formula	system	functional	remark	harmonic wavenumber of the band's lowest mode [cm-1]	harmonic wavenumber of the band's highest mode [cm-1]
α-cristobalite SiO2(101) with 4.9 single silanols per nm²	band of the O-H stretch of weakly hydrogen-bonded OH bonded to Si (the higher in wavenumber of 2 such; 2 modes per cell) at the reacting site after the step O-SiMe3* + AlCl3 → O-AlCl2* + SiMe3Cl (earlier: SiMe3(NMe2) binds at O-H and loses NMe2 as HNMe2), 1.6 nm² cell	r²SCAN+rVV10	such values missed their lab check in r2SCAN+rVV10; the product may have lower forms	3739	3763